r2SCAN predicts that Al<sub>2</sub>O(TeO<sub>3</sub>)<sub>2</sub> [P-3m1, No. 164] has a formation energy per atom of -2.0 eV/atom.